At the r2SCAN level, barium fluorapatite (Ba5(PO4)3F) shows a powder d_eff of 0.00 pm/V and a largest nonlinear optical coefficient d with fundamental and second harmonic polarised in the same direction of 0.00 pm/V.

According to r2SCAN, PON (I212121) has a powder d_eff of 2.07 pm/V, a largest nonlinear optical coefficient d with fundamental and second harmonic polarised in the same direction of 2.83 pm/V and a Miller's rule coefficient Δ of 0.244 pm/V.

According to r2SCAN, tetragonal Mg2CdZnS4 (I-42m) has a powder d_eff of 4.45 pm/V, a largest nonlinear optical coefficient d with fundamental and second harmonic polarised in the same direction of 6.07 pm/V and a Miller's rule coefficient Δ of 0.100 pm/V.

At the r2SCAN level, trigonal LaBiO2S (P3m1) shows a powder d_eff of 20.1 pm/V, a largest nonlinear optical coefficient d with fundamental and second harmonic polarised in the same direction of 29.3 pm/V and a Miller's rule coefficient Δ of 0.115 pm/V.